{"compound": "RbNa5P2", "space_group": "Immm", "method": "LAK", "volume [Å³ per atom]": 29.5}
{"compound": "LiYS2", "space_group": "Pmmn, #59", "method": "r²SCANh", "volume [Å³ per atom]": 20.7}